Be₂IrTi (Fm3̄m) by r2SCAN -> net magnetic moment μ 0.0 μ_B/atom
MnNiCuO₄ (Imma) by r2SCANh -> net magnetic moment μ 0.6 μ_B/atom